Simulation summary

mBEEF run on trigonal Hf3Ti2Se9Te [P3m1], V_Hf^0 (site 1 of 3), 45-atom simulation cell, with respect to the elemental phases (remark: doubtful: it includes the strain energy of another functional's geometry) finished: formation energy E_f = 7.7 eV
PET-OMat-S (machine-learned potential) run on monoclinic HgZn4S4Se [Cm], V_S^0 (site 1 of 4), 30-atom simulation cell, with respect to the elemental phases finished: formation energy E_f = 3.4 eV
DFT-r2SCAN run on Pd12AuIn3 [P4/mmm], neutral Pd vacancy (site 5 of 5), 32-atom cell, from the pure elements finished: formation energy E_f = 1.1 eV
DFT-PBEsol run on rhombohedral intermetallic BaNiCu2 [R3m], V_Ni^0, 32-atom simulation cell, with respect to the elemental phases finished: formation energy E_f = 0.7 eV
DFT-PBEsol run on In2Ga3Al3N8 [Cm], neutral N vacancy (site 4 of 8), 32-atom cell, from the pure elements finished: formation energy E_f = 5.3 eV
DFT-r2SCAN run on monoclinic Sc4BiAsSe2 [P2/m], V_As^0, 32-atom simulation cell, with respect to the elemental phases finished: formation energy E_f = 4.1 eV
DFT-HSE06 run on InAl5P4As2 [Pm], neutral P vacancy (site 2 of 4), 24-atom cell, from the pure elements (remark: doubtful: it includes the strain energy of another functional's geometry) finished: formation energy E_f = 4.4 eV
r2SCAN+rVV10 run on SrFeO2Cl [C2/m], neutral O vacancy (3-fold site), 30-atom cell, from the pure elements (remark: not the ground state; doubtful: it includes the strain energy of another functional's geometry) finished: formation energy E_f = 3.6 eV
DFT-PBEsol run on cubic intermetallic UCu5 [F-43m], V_U^0, in the uranium-rich limit, using a cell of 24 atoms finished: formation energy E_f = 0.8 eV
DFT-HSE06 run on trigonal GaAl5As5Sb [P3m1], Al_Ga^0, 48-atom simulation cell, with respect to the elemental phases (remark: doubtful: it includes the strain energy of another functional's geometry) finished: formation energy E_f = -0.3 eV
MACE-MPA-0+D3(BJ) (machine-learned potential) run on orthorhombic Rb2PbTe2 (rubidium lead telluride) [Ibam], V_Rb^0, 30-atom simulation cell, with respect to the elemental phases (remark: doubtful: it relaxed to a cell whose proportions differ from the given one's by over 8%) finished: formation energy E_f = 2.0 eV
rev-vdW-DF2 run on CdHgSTe [Pm], neutral Hg-on-Cd antisite (next to 2 S and 2 Te), 24-atom cell, from the pure elements (remark: doubtful: it includes the strain energy of another functional's geometry) finished: formation energy E_f = 0.8 eV